| crystal | space group | method | result |
|---|---|---|---|
| C12H4Cl4S4 | P21/c | r2SCAN+rVV10 | electron mass (at 7° from the normal to the bc plane) 14 m_e; electron mass (along b) 32 m_e; electron mass (at 7° from c) 42 m_e |
| PuPd5 | Cmmm | r2SCAN | absorption of a small sphere in water (400 to 700 nm) 13 μm²/μm³; absorption of a small sphere in water (700 to 1350 nm) 4.7 μm²/μm³ |
| Al8SbAs7 | F-43m | r2SCAN | mean electron effective mass 0.29 electron masses |
| LaRhIr2B2 | Cmmm | r2SCAN | mean Bader charge (La) 1.55 e; mean Bader charge (Rh) -0.32 e; mean Bader charge (Ir) -0.57 e; mean Bader charge (B) -0.04 e |